Calculated properties

fragmentation of adsorbed Ru(PF₃)₂ into Ru(PF₃) and PF₃ adspecies on Al-terminated RuAl(100); r2SCAN+rVV10//rev-vdW-DF2 (remark: the same calculation in rev-vdW-DF2 missed its lab check); transition-state energy relative to the adsorbed reactant: 2.31 eV
the reaction tmeda* → CH3N(CH3)CH2CHN(CH3)CH3* + H* on Si-terminated NiSi2(111), tmeda: tetramethylethylenediamine; RPBE//rev-vdW-DF2 (remark: the barrier may be too low, as DFT didn't follow the whole path; the reactant is unbound in this method, so this means little); transition-state energy relative to the adsorbed reactant: 1.26 eV
the reaction SiBrCl3* → SiCl3* + Br* on Si-terminated Mo3Si(110); optB88-vdW//rev-vdW-DF2 (remark: the same calculation in rev-vdW-DF2 missed its lab check; an adsorbed state has a lower form, perhaps behind a barrier; DFT didn't follow the whole path); transition-state energy relative to the adsorbed reactant: 0.22 eV
reaction Mo(CH3C(O)CC(CH3)O)(acac)2* → Mo(acac)2* + CH3C(O)CC(CH3)O* on Mo(110), acac: acetylacetonate; r2SCAN+rVV10//rev-vdW-DF2 (remark: the same calculation in rev-vdW-DF2 missed its lab check); transition-state energy relative to the adsorbed reactant: 0.68 eV
reaction Ru(chd)(CO)3* → Ru(chd)(CO)2* + CO* on Ru(0001), chd: 1,3-cyclohexadiene; r2SCAN+rVV10//rev-vdW-DF2 (remark: the same calculation in rev-vdW-DF2 missed its lab check); transition-state energy relative to the adsorbed reactant: 0.23 eV; saddle-point energy with respect to the gaseous reactant: -4.16 eV
the reaction CH2NH* → CH2* + NH* on Si-terminated CoSi2(111); RPBE//rev-vdW-DF2 (remark: the barrier may be too low, as DFT didn't follow the whole path); transition-state energy relative to the adsorbed reactant: 1.12 eV; saddle-point energy with respect to the gaseous reactant: 0.23 eV
the reaction cyclo[CH(O)CH2CH2CHCHCH2CH2CH]* → cod* + O* on Ir(111), cod: 1,5-cyclooctadiene; r2SCAN+rVV10//rev-vdW-DF2 (remark: the same calculation in rev-vdW-DF2 missed its lab check); transition-state energy relative to the adsorbed reactant: 1.07 eV
ligand loss from Al(CH₃CH(CH₂)CH₃)2F* to give Al(CH₃CH(CH₂)CH₃)F* and CH₃CH(CH₂)CH₃* on aluminum/rhodium-terminated RhAl(110); rev-vdW-DF2 (remark: this method missed its lab check); transition-state energy relative to the adsorbed reactant: 0.35 eV; saddle-point energy with respect to the gaseous reactant: -1.76 eV